First-principles data

Within ωB97M-V//ωB97X-D3(BJ), gaseous PdCpH (name: (cyclopentadienyl)hydridopalladium) is found to have an electronic energy of the triplet relative to the singlet of 0.47 eV.

Within r2SCAN, the 48 Zn atoms in a-In-Zn-O (cation ratio In:Zn = 1:2) (quenched sample no. 4, free of defects) (remark: such values missed their lab check; a learned potential made the glass) is found to have a mean size of the quadrupole coupling C_Q of ⁶⁷Zn (over all) of 20.4 MHz, a mean size of the quadrupole coupling C_Q of ⁶⁷Zn (over the 38 bonded to 4 O) of 19.2 MHz and a mean size of the quadrupole coupling C_Q of ⁶⁷Zn (over the 8 bonded to 5 O) of 18.9 MHz.